First-principles data

compound & system & method & remark & result \\
\hline
InGaZnO$_4$ in a low-density amorphous state at 5.24 g/cm³ & O atom (bonded to 2 In and 1 Ga; 2.64 Å from the defect) at interstitial H (charge -1; as H on metal; nearest metals Zn at 1.8 Å, In at 1.9 Å, In at 2.8 Å, Ga at 2.8 Å and In at 3.1 Å) & HSE06 on r2SCAN geometries & such values missed their lab check; a learned potential made the glass; usually not the lowest form at this charge & quadrupole coupling C_Q of ¹⁷O 5.80 MHz \\
Si(100)-(2×1), with one H on each dimer atom & ordered monolayer of the alkyne C14H26 (Si-H* + R-C≡CH → Si-CH=CHR*, R = dodecyl), 3.38 molecules per nm², 2 per cell & rev-vdW-DF2 & this kind of calculation missed its lab check; such changes were mostly too negative & change in work function on coating (the step in the vacuum level, with no band bending) -0.86 eV \\